First-principles data

Ti<sub>2</sub>NbN<sub>3</sub> [Immm], -1% biaxial strain in the (010) plane; optB88-vdW; calculated bandgap 0.00 eV
ZrSi2 [Cmcm], +2% biaxial strain in the (010) plane; LAK; calculated bandgap 0.00 eV [experiment: unstrained ZrSi2 (Cmcm): band gap = 0 eV (metallic, no gap)]
W<sub>4</sub>S<sub>4</sub>Te<sub>3</sub>Se [Cm], -0.8% uniaxial strain along [010]; HSE06+D3(BJ); calculated bandgap 0.38 eV
TiTaMo2O6 [R3]; r²SCAN-L; calculated bandgap 0.00 eV